A15 V3Ge (Pm-3n) | rVV10 | bulk modulus 184 GPa; vs measured: bulk modulus = 176.7 GPa (A15, 4 K, adiabatic)